compound, space group, theory, density of states within about 0.4 eV of the Fermi energy [states/eV per atom]
CuNi5Te8, I-4m2, HISS, 0.440